DFT results

| Formula | Symmetry | Case | Method | Surface energy per unit area [J m-2] |
|---|---|---|---|---|
| BaMn(PO4)F2(010) surface | P2_1/c | top layer O, then Ba | r2SCAN+U | 0.74 |